First-principles data

compound & case & method & remark & result \\
\hline
zero-bias MIM junction of FE Hf$_{0.5}$Zr$_{0.5}$O$_{2}$(001) (Pca2_1) with Mo(110) on both sides & 8 cation planes thick, ordered alloy, bcc Mo strained to fit the film, abrupt single-domain model, polarization counted from cubic fluorite, with 1/2 O removed and 1/2 F added for each outermost cation at its top interface, polarized toward the top interface, at the interface that the polarization points toward & r2SCAN+rVV10 & not checked against measurements & interfacial separation (outermost film cations to first electrode plane) 2.57 Å; corrugation of the electrode plane nearest the film 0.34 Å; area-normalized Bader charge of the adjacent half-electrode -1.10 e/nm²; Bader atomic charge averaged over the film's outermost F atoms -0.80 e; Bader atomic charge averaged over the film's outermost O atoms -1.27 e; signed distance from the film's outermost cation plane to its outermost fluorine atom (outward positive) 0.42 Å \\
zero-bias MIM junction of FE Hf$_{0.5}$Zr$_{0.5}$O$_{2}$(111) (Pca2_1) with Ru(0001) on both sides & 6 cation planes thick, ordered alloy, hcp Ru strained to fit the film, abrupt single-domain model, polarization counted from cubic fluorite, with 1 O removed for each outermost cation at its top interface, polarized toward the top interface, at the interface that the polarization points away from & r2SCAN+rVV10 & not checked against measurements & interfacial separation (outermost film cations to first electrode plane) 2.87 Å; corrugation of the electrode plane nearest the film 0.15 Å; area-normalized Bader charge of the adjacent half-electrode 1.14 e/nm²; Bader atomic charge averaged over the film's outermost O atoms -1.24 e; signed distance from the film's outermost cation plane to its outermost oxygen atom (outward positive) 0.95 Å \\